Simulation summary

Q: What does DFT (r2SCAN) give for the B-doped a-Ti0.50Si0.50/Si contact (sample 23, dopant on Si site 1 in plane 5, with 4 Si neighbors)?
A: The extra volume due to the impurity atom is -11.3 Å3, the E_res after dopant removal is 0.00037 eV and the magnitude of the residual volume change after removing the dopant is 0.18 Å3.